PBEsol + a wind-force scattering model predicts that the jump of one solute Re atom into a neighboring Ru vacancy in Ru (P63/mmc) (2.64 Å jump with fractional vector 0.33, 0.67, 0.5) (remark: the same calculation in r2SCAN missed its lab check; its sign is often wrong in transition metals) has a wind effective valence times resistivity, K, with the current parallel to the atomic jump (negative sign for a wind force along the electron flow) of 172 μΩ cm.
r²SCAN + a wind-force scattering model gives the migration of a substitutional Zr impurity atom into a neighboring V_W in W (Im-3m) (2.74 Å jump with fractional vector 0.5, 0.5, 0.5) (remark: this method missed its lab check; its sign is often wrong in transition metals) a wind effective valence times resistivity, K, with the current parallel to the atomic jump (negative sign for a wind force along the electron flow) of 42 μΩ cm.
r²SCAN + a wind-force scattering model gives the migration of a substitutional Re impurity atom into a neighboring V_Ta in Ta (Im-3m) (2.86 Å jump with fractional vector 0.5, 0.5, 0.5) (remark: this method missed its lab check; its sign is often wrong in transition metals) a wind effective valence times resistivity, K, with the current parallel to the atomic jump (negative sign for a wind force along the electron flow) of 104 μΩ cm.
RPBE + a wind-force scattering model gives the jump of one matrix aluminum atom into an adjacent vacant aluminum site in Al₃Zr (I4/mmm) (2.93 Å jump with fractional vector -0.5, 0, 0.12, from the 4d Al site to the 4e Al site, D023 structure) (remark: the same calculation in r2SCAN missed its lab check; the scattering model may not suit this case; its sign is often wrong in transition metals) a wind effective valence times resistivity, K, with the current parallel to the atomic jump (negative sign for a wind force along the electron flow) of -70 μΩ cm.
RPBE + a wind-force scattering model gives the migration of a substitutional Nb impurity atom into a neighboring V_Rh in Rh (Fm-3m) (2.69 Å jump with fractional vector 0, 0.5, 0.5) (remark: the same calculation in r2SCAN missed its lab check; its sign is often wrong in transition metals) a wind effective valence times resistivity, K, with the current parallel to the atomic jump (negative sign for a wind force along the electron flow) of 106 μΩ cm.
RPBE + a wind-force scattering model predicts that the migration of a substitutional Co impurity atom into a neighboring V_Ag in Ag (Fm-3m) (2.9 Å jump with fractional vector 0, 0.5, 0.5) (remark: the same calculation in r2SCAN missed its lab check; rough, as its electronic state may switch along the path; the functionals differ widely) has a wind effective valence times resistivity, K, with the current parallel to the atomic jump (negative sign for a wind force along the electron flow) of -154 μΩ cm.
PBEsol + a wind-force scattering model predicts that the jump of one host Si atom into a neighboring Si vacancy in YSi (Cmcm) (4.28 Å jump with fractional vector -1, 0, 0) (remark: the same calculation in r2SCAN missed its lab check; not relaxed in its magnetic state; the calculated sign isn't robust; its sign is often wrong in transition metals) has a wind effective valence times resistivity, K, with the current parallel to the atomic jump (negative sign for a wind force along the electron flow) of 6 μΩ cm.
r²SCAN + a wind-force scattering model predicts that the migration of a substitutional Hf impurity atom into a neighboring V_Cu in Cu (Fm-3m) (2.53 Å jump with fractional vector 0, 0.5, 0.5) (remark: this method missed its lab check; may depend on the cell's size) has a wind effective valence times resistivity, K, with the current parallel to the atomic jump (negative sign for a wind force along the electron flow) of -199 μΩ cm.
RPBE + a wind-force scattering model gives the migration of a substitutional Cr impurity atom into a neighboring V_Au in Au (Fm-3m) (2.92 Å jump with fractional vector 0, 0.5, 0.5) (remark: the same calculation in r2SCAN missed its lab check) a wind effective valence times resistivity, K, with the current parallel to the atomic jump (negative sign for a wind force along the electron flow) of -77 μΩ cm.
LAK + a wind-force scattering model predicts that the jump of one matrix aluminum atom into an adjacent vacant aluminum site in Al (Fm-3m) (2.83 Å jump with fractional vector 0, 0.5, 0.5) (remark: the same calculation in r2SCAN missed its lab check) has a wind effective valence times resistivity, K, with the current parallel to the atomic jump (negative sign for a wind force along the electron flow) of -80 μΩ cm.
RPBE + a wind-force scattering model gives the jump of one matrix aluminum atom into an adjacent vacant aluminum site in Al₃Ir (P6₃/mmc) (2.8 Å jump with fractional vector 0.67, 0.33, -0.17, from the 2b Al site to the 4f Al site) (remark: the same calculation in r2SCAN missed its lab check; the lattice has imaginary phonons in one or more functionals; its sign is often wrong in transition metals; the jump passes through an intermediate minimum) a wind effective valence times resistivity, K, with the current parallel to the atomic jump (negative sign for a wind force along the electron flow) of -51 μΩ cm.
RPBE + a wind-force scattering model predicts that the jump of one matrix aluminum atom into an adjacent vacant aluminum site in Zr₄Al₃ (P6/mmm) (2.72 Å jump with fractional vector 0.5, 0.5, 0) (remark: the same calculation in r2SCAN missed its lab check; its sign is often wrong in transition metals) has a wind effective valence times resistivity, K, with the current parallel to the atomic jump (negative sign for a wind force along the electron flow) of 24 μΩ cm.
r²SCAN + a wind-force scattering model gives the jump of one matrix aluminum atom into an adjacent vacant aluminum site in Pt₂Al₃ (P-3m1) (2.87 Å jump with fractional vector 0.33, 0.67, -0.29, from the 2d Al site to an equivalent one) (remark: this method missed its lab check; its sign is often wrong in transition metals) a wind effective valence times resistivity, K, with the current parallel to the atomic jump (negative sign for a wind force along the electron flow) of -81 μΩ cm, a product of resistivity and wind effective charge number, K, current along the c axis (negative if the atom is pushed with the electrons) of -99 μΩ cm and a wind-force coefficient K, product of the wind effective valence and the resistivity, with current normal to the c axis (negative = pushed with the electron flow) of -73 μΩ cm.
PBEsol + a wind-force scattering model predicts that the migration of a substitutional Ag impurity atom into a neighboring V_Ir in Ir (Fm-3m) (2.72 Å jump with fractional vector 0, 0.5, 0.5) (remark: the same calculation in r2SCAN missed its lab check; the calculated sign isn't robust; its sign is often wrong in transition metals) has a wind effective valence times resistivity, K, with the current parallel to the atomic jump (negative sign for a wind force along the electron flow) of -1 μΩ cm.
RPBE + a wind-force scattering model predicts that the jump of one matrix silicon atom into an adjacent vacant silicon site in Zr₂Si (I4/mcm) (2.65 Å jump with fractional vector 0, 0, -0.5) (remark: the same calculation in r2SCAN missed its lab check; the scattering model may not suit this case; its sign is often wrong in transition metals) has a wind effective valence times resistivity, K, with the current parallel to the atomic jump (negative sign for a wind force along the electron flow) of 344 μΩ cm.
r²SCAN + a wind-force scattering model predicts that the jump of one matrix aluminum atom into an adjacent vacant aluminum site in Re₂Al (I4/mmm) (2.98 Å jump with fractional vector -1, 0, 0) (remark: this method missed its lab check; the calculated sign isn't robust; its sign is often wrong in transition metals) has a wind effective valence times resistivity, K, with the current parallel to the atomic jump (negative sign for a wind force along the electron flow) of 18 μΩ cm.
RPBE + a wind-force scattering model gives the jump of one matrix scandium atom into an adjacent vacant scandium site in ScSi (Cmcm) (3.31 Å jump with fractional vector 0, 0.28, -0.5) (remark: the same calculation in r2SCAN missed its lab check; its sign is often wrong in transition metals) a wind effective valence times resistivity, K, with the current parallel to the atomic jump (negative sign for a wind force along the electron flow) of -128 μΩ cm.
LAK + a wind-force scattering model gives the jump of one host Si atom into a neighboring Si vacancy in Pt2Si (I4/mmm) (4.08 Å jump with fractional vector -0.5, 0.5, -0.5) (remark: the same calculation in r2SCAN missed its lab check; the calculated sign isn't robust; its sign is often wrong in transition metals; the jump passes through an intermediate minimum) a wind effective valence times resistivity, K, with the current parallel to the atomic jump (negative sign for a wind force along the electron flow) of 3 μΩ cm.
RPBE + a wind-force scattering model gives the jump of one matrix aluminum atom into an adjacent vacant aluminum site in Al₃Ni (Pnma) (2.83 Å jump with fractional vector 0, -0.39, 0, from the 8d Al site to an equivalent one) (remark: the same calculation in r2SCAN missed its lab check; its sign is often wrong in transition metals) a wind effective valence times resistivity, K, with the current parallel to the atomic jump (negative sign for a wind force along the electron flow) of -35 μΩ cm.
LAK + a wind-force scattering model gives the jump of one solute Ru atom into a neighboring Nb vacancy in Nb (Im-3m) (2.86 Å jump with fractional vector 0.5, 0.5, 0.5) (remark: the same calculation in r2SCAN missed its lab check; its sign is often wrong in transition metals) a wind effective valence times resistivity, K, with the current parallel to the atomic jump (negative sign for a wind force along the electron flow) of 116 μΩ cm.
RPBE + a wind-force scattering model predicts that the jump of one matrix aluminum atom into an adjacent vacant aluminum site in Os₂Al₃ (I4/mmm) (2.68 Å jump with fractional vector -0.5, -0.5, 0.11, from the 4e Al site to an equivalent one) (remark: the same calculation in r2SCAN missed its lab check; its sign is often wrong in transition metals) has a wind effective valence times resistivity, K, with the current parallel to the atomic jump (negative sign for a wind force along the electron flow) of -126 μΩ cm.
LAK + a wind-force scattering model predicts that the jump of one host Si atom into a neighboring Si vacancy in LuSi (Cmcm) (4.13 Å jump with fractional vector -1, 0, 0) (remark: the same calculation in r2SCAN missed its lab check; its sign is often wrong in transition metals) has a wind effective valence times resistivity, K, with the current parallel to the atomic jump (negative sign for a wind force along the electron flow) of -226 μΩ cm.
RPBE + a wind-force scattering model predicts that the jump of one matrix aluminum atom into an adjacent vacant aluminum site in Al₂Ti (Cmmm) (2.86 Å jump with fractional vector 0.5, -0.17, 0, from the 2d Al site to the 4j Al site, with the a axis shorter than b) (remark: the same calculation in r2SCAN missed its lab check; the scattering model may not suit this case; its sign is often wrong in transition metals) has a wind effective valence times resistivity, K, with the current parallel to the atomic jump (negative sign for a wind force along the electron flow) of -62 μΩ cm.
LAK + a wind-force scattering model gives the jump of one matrix palladium atom into an adjacent vacant palladium site in PdSi (Pnma) (2.88 Å jump with fractional vector -0.5, 0, 0.12) (remark: the same calculation in r2SCAN missed its lab check; its sign is often wrong in transition metals) a wind effective valence times resistivity, K, with the current parallel to the atomic jump (negative sign for a wind force along the electron flow) of -132 μΩ cm.
LAK + a wind-force scattering model predicts that the jump of one matrix nickel atom into an adjacent vacant nickel site in NiSi (Pnma) (2.69 Å jump with fractional vector -0.02, -0.5, -0.38) (remark: the same calculation in r2SCAN missed its lab check; its sign is often wrong in transition metals) has a wind effective valence times resistivity, K, with the current parallel to the atomic jump (negative sign for a wind force along the electron flow) of -183 μΩ cm.
r²SCAN + a wind-force scattering model gives the jump of one matrix hafnium atom into an adjacent vacant hafnium site in HfSi₂ (Cmcm) (3.66 Å jump with fractional vector -1, 0, 0) (remark: this method missed its lab check; another atom leaves its site on the way; its sign is often wrong in transition metals) a wind effective valence times resistivity, K, with the current parallel to the atomic jump (negative sign for a wind force along the electron flow) of -195 μΩ cm.
LAK + a wind-force scattering model gives the jump of one matrix titanium atom into an adjacent vacant titanium site in TiSi₂ (Cmcm) (3.31 Å jump with fractional vector 0, -0.21, 0.5) (remark: the same calculation in r2SCAN missed its lab check; its sign is often wrong in transition metals) a wind effective valence times resistivity, K, with the current parallel to the atomic jump (negative sign for a wind force along the electron flow) of 294 μΩ cm.
PBEsol + a wind-force scattering model gives the jump of one host Al atom into a neighboring Al vacancy in CuAl (C2/m) (2.85 Å jump with fractional vector 0.19, -0.5, 0.08, from the 4i Al site whose nearest neighbor is Cu at 2.43 Å to an equivalent one, cell with β = 125°) (remark: the same calculation in r2SCAN missed its lab check) a wind effective valence times resistivity, K, with the current parallel to the atomic jump (negative sign for a wind force along the electron flow) of -78 μΩ cm.
RPBE + a wind-force scattering model gives the jump of one host Al atom into a neighboring Al vacancy in Pd2Al3 (P-3m1) (2.86 Å jump with fractional vector 0.33, 0.67, -0.29, from the 2d Al site to an equivalent one) (remark: the same calculation in r2SCAN missed its lab check; its sign is often wrong in transition metals) a wind effective valence times resistivity, K, with the current parallel to the atomic jump (negative sign for a wind force along the electron flow) of -132 μΩ cm.
RPBE + a wind-force scattering model predicts that the jump of one matrix tungsten atom into an adjacent vacant tungsten site in W₅Si₃ (I4/mcm) (2.47 Å jump with fractional vector 0, 0, -0.5, from the 4b W site to an equivalent one) (remark: the same calculation in r2SCAN missed its lab check; its sign is often wrong in transition metals) has a wind effective valence times resistivity, K, with the current parallel to the atomic jump (negative sign for a wind force along the electron flow) of -145 μΩ cm.
r²SCAN + a wind-force scattering model gives the jump of one host Al atom into a neighboring Al vacancy in Al5Mo (R-3c) (2.83 Å jump with fractional vector -0.33, -0.67, 0, from the 12c Al site to an equivalent one) (remark: this method missed its lab check; its sign is often wrong in transition metals) a wind effective valence times resistivity, K, with the current parallel to the atomic jump (negative sign for a wind force along the electron flow) of -56 μΩ cm.
r²SCAN + a wind-force scattering model predicts that the jump of one matrix rhodium atom into an adjacent vacant rhodium site in RhSi (Pnma) (3.01 Å jump with fractional vector 0, -0.5, 0.4) (remark: this method missed its lab check; may be far off, as the crystal has few carriers; its sign is often wrong in transition metals) has a wind effective valence times resistivity, K, with the current parallel to the atomic jump (negative sign for a wind force along the electron flow) of 43 μΩ cm, a wind effective valence–resistivity product K for current parallel to b (negative for momentum transfer that pushes the atom along the electron flow) of -205 μΩ cm and a product of resistivity and wind effective charge number, K, current along the c axis (negative if the atom is pushed with the electrons) of 131 μΩ cm.